We ran LDA (VWN) on Zn4NiAu in No. 123 (fixed Pt4NiAu cell) and found that its density of states within about 0.2 eV of the Fermi level is 0.374 states/eV per atom.

When moly disulfide in No. 136 is calculated with DFT-HSE06, the density of states within about 0.2 eV of the Fermi level is 0.427 states/eV per atom.